We ran r2SCAN+D3(BJ) on trigonal Al2Mg2Se3Te2 [#164] (remark: without LO-TO splitting) and found that its highest-frequency Γ mode without LO–TO splitting is 472 cm-1.

When tetragonal Sc2BaAs2 [#139] is calculated with r2SCAN, the 300 K lattice-scattering resistivity in the basal plane is 81.58 micro-ohm cm, the phonon contribution to the c-axis resistivity at room temperature is 145.5 micro-ohm cm, the λ is 0.573 and the electron mean free path λ (300 K) is 2.193 nm.

We ran r2SCAN on tetragonal WTi4 [#87] and found that its DOS near E_F (about ±0.2 eV) is 1.516 states/eV per atom.

When Ti2SnS6 [P-3m1] is calculated with rVV10, the bulk modulus B_0 is 40 GPa.

We ran vdW-DF3-opt1 on orthorhombic CuIrLaCa [#38] and found that its DOS near E_F (about ±0.2 eV) is 0.550 states/eV per atom and its ⟨v_F⟩ is 4.156 10⁵ m/s.

We ran PET-OMat-S (machine-learned potential) on CuNiZn2 [P4/mmm] and found that its lowest q = 0 optical phonon frequency ν_opt (minus sign if imaginary) is 139.7 cm-1.

We ran MACE-MPA-0 (machine-learned potential) on hexagonal InZnTi4P2 [#187] and found that its E_f is -0.6 eV per atom.

When trigonal Si3C [#156] (under 20 GPa) is calculated with GFN1-xTB (tight binding), the volume per atom is 13 Å³ per atom.

When monoclinic CdZn5Te5Se [#8] is calculated with PBEsol, the E_f is -0.4 eV per atom.

When rhombohedral SnMg2GeO6 [#146] is calculated with LDA (remark: doubtful: it includes the strain energy of another functional's geometry), the E_f is -2.5 eV per atom.

When InGa3P2Sb2 [R3m] is calculated with PBEsol, the computed bandgap energy is 0.0 eV.

When half-Heusler SnPdHf (under 1 GPa) is calculated with HSE06, the computed bandgap energy is 0.6 eV.

We ran HSE06 on wurtzite MgTe (under 3 GPa) and found that its computed bandgap energy is 3.7 eV. Experiment gives MgTe (β, wurtzite, P63mc) at ambient pressure a band gap of 3.49 eV (direct).

When triclinic In2Zn2Ag2TeSe5 [#1] is calculated with r2SCAN+D4+SOC (remark: doubtful: it includes the strain energy of another functional's geometry), the E_f is -0.6 eV per atom.

When monoclinic ordered ZnS0.25Se0.75 [#8] (ε_biax = -1.5% in the (001) plane, all other strains zero) is calculated with HSE06, the computed direct gap E_g,dir is 2.671 eV.

When tetragonal GaCu2Ag [#123] (with the lattice vectors of RhCu2Ga) is calculated with PBEsol, the DOS near E_F (about ±0.2 eV) is 0.276 states/eV per atom and the ⟨v_F⟩ is 10.89 10⁵ m/s.

We ran revM11 on monoclinic PtPbS3Se [#12] and found that its computed direct gap E_g,dir is 4.603 eV.

When Sc2TaNbO8 [C2] is calculated with r2SCAN, the E_f is -3.4 eV per atom.

When rock-salt PbTe is calculated with PBEsol, the v_L (polycrystal) is 3.124 km/s, the polycrystalline transverse sound velocity is 1.806 km/s and the Θ_D (elastic) is 185.3 K. As measured, it has a longitudinal speed of sound of 2910 m/s, or 2.91 km/s (rock-salt, ultrasonic), a transverse speed of sound of 1600 m/s (NaCl type) and a Debye temperature of 130 K (calorimetric, average over 20-260 K).

We ran MS1 on cubic HfAu3NaTe4 [#215] and found that its computed bandgap energy is 0.6 eV.

We ran rVV10 on NaInP2Se3S3 [P1] and found that its E_f is -0.5 eV per atom.

We ran MACE-MPA-0 (machine-learned potential) on trigonal BiSrPO6 [#149] and found that its lowest q = 0 optical phonon frequency ν_opt (minus sign if imaginary) is 103.6 cm-1.

We ran r2SCAN on LiNbO3-type SnZnO3 [#161] (+4.5% strain applied along the [1-100] axis) and found that its volume per atom is 11 Å³ per atom.

We ran PBEsol on orthorhombic AgCu3Nb6 [#38] (-0.75% biaxial strain parallel to (010)) (remark: without LO-TO splitting) and found that its highest-frequency Γ mode without LO–TO splitting is 256 cm-1.

When monoclinic Ga4InAlP2Sb4 [#8] is calculated with PBEsol, the volume per atom is 27 Å³ per atom.

We ran MACE-MPA-0 (machine-learned potential) on monoclinic ZnBa2O2Br2 [#12] and found that its E_f is -2.3 eV per atom.

We ran PBEsol on tetragonal InCuZnMgS4 [#82] (remark: doubtful) and found that its total (electronic + ionic) dielectric constant is 10.

When monoclinic BiPb2Ba4AsSb2 [#6] is calculated with r2SCAN0, the computed direct gap E_g,dir is 1.303 eV.

We ran N12 on orthorhombic NiNbTa [#65] and found that its E_f is -0.1 eV per atom.

We ran MACE-MPA-0 (machine-learned potential) on NbZrMo4 [F-43m] and found that its E_f is -0.1 eV per atom.

We ran PBEsol on monoclinic CaSr2B2O6 [#12] and found that its average electron effective mass is 0.57 m_e.

When TiVB4 [P6/mmm] is calculated with PET-MAD-S 1.6 (machine-learned potential), the E_f is -1.0 eV per atom.